La$_2$Cu$_3$InGa$_4$ in P$\bar{4}$m2 | r²SCAN | resistivity–mean free path product along the worst axis 25.1 ×10⁻¹⁶ Ω m²
Ba$_2$LaRh in P4/nmm | r²SCAN | resistivity–mean free path product along the worst axis 50.8 ×10⁻¹⁶ Ω m² | spin polarization of the current -30 %
Ba$_6$Ga$_5$N in R$\bar{3}$c | r²SCAN | resistivity–mean free path product along the worst axis 115 ×10⁻¹⁶ Ω m²
Mg$_2$Cu$_2$AgZn$_5$ in P4/mbm | r²SCAN | resistivity–mean free path product along the worst axis 13.9 ×10⁻¹⁶ Ω m²
HfPtAl$_2$ in Cmcm | r²SCAN | resistivity–mean free path product along the worst axis 19.8 ×10⁻¹⁶ Ω m²
Pd$_6$Pt$_3$Zn in P2$_1$/m | r²SCAN | resistivity–mean free path product along the worst axis 12.1 ×10⁻¹⁶ Ω m²
CaRu$_2$Ga$_3$ in P6/mmm | r²SCAN | resistivity–mean free path product along the worst axis 38.2 ×10⁻¹⁶ Ω m²
Fe$_5$Co$_6$Ga in Immm | r²SCAN | resistivity–mean free path product along the worst axis 15.3 ×10⁻¹⁶ Ω m² | spin polarization of the current 96 %
V$_3$P in P4$_2$/n | r²SCAN | resistivity–mean free path product along the worst axis 28.4 ×10⁻¹⁶ Ω m²
BaNiAl$_9$ in P6$_3$/mmc | r²SCAN | resistivity–mean free path product along the worst axis 18.4 ×10⁻¹⁶ Ω m²
Sr$_2$Pd$_2$Al in C2/c | r²SCAN | resistivity–mean free path product along the worst axis 60.2 ×10⁻¹⁶ Ω m²
rhombohedral Au2AlBi in R-3m, no. 166 | r²SCAN | resistivity–mean free path product along the worst axis 11.1 ×10⁻¹⁶ Ω m²
Nb$_{14}$WPd in Cmmm | r²SCAN | resistivity–mean free path product along the worst axis 10.2 ×10⁻¹⁶ Ω m²
Sc$_6$C$_2$PS$_3$ in C2/m | r²SCAN | resistivity–mean free path product along the worst axis 33.8 ×10⁻¹⁶ Ω m²
Sc$_4$GeS$_3$ in I4/mmm | r²SCAN | resistivity–mean free path product along the worst axis 16.9 ×10⁻¹⁶ Ω m²
LaMg$_2$Cu in Cmcm | r²SCAN | resistivity–mean free path product along the worst axis 23.2 ×10⁻¹⁶ Ω m²
Y$_2$CoIrAl$_4$ in Amm2 | r²SCAN | resistivity–mean free path product along the worst axis 19.4 ×10⁻¹⁶ Ω m²
Mg$_5$Zn$_3$ in I4/mmm | r²SCAN | resistivity–mean free path product along the worst axis 10.2 ×10⁻¹⁶ Ω m²
Rh$_6$ZnGa$_5$ in Cmmm | r²SCAN | resistivity–mean free path product along the worst axis 22.8 ×10⁻¹⁶ Ω m²
Ni$_2$Sb$_3$As in Pm | r²SCAN | resistivity–mean free path product along the worst axis 20.3 ×10⁻¹⁶ Ω m²
LaMg$_5$Sb$_4$ in P$\bar{3}$m1 | r2SCAN+rVV10 | resistivity–mean free path product along the worst axis 296 ×10⁻¹⁶ Ω m²
Mg$_{12}$In$_6$Ga in R$\bar{3}$ | r²SCAN | resistivity–mean free path product along the worst axis 19.7 ×10⁻¹⁶ Ω m²
MnPd4Pt in Cmmm | r²SCAN | resistivity–mean free path product along the worst axis 11.6 ×10⁻¹⁶ Ω m² | spin polarization of the current 31 %
LaRh5Sn2 in Immm | r²SCAN | resistivity–mean free path product along the worst axis 21.9 ×10⁻¹⁶ Ω m²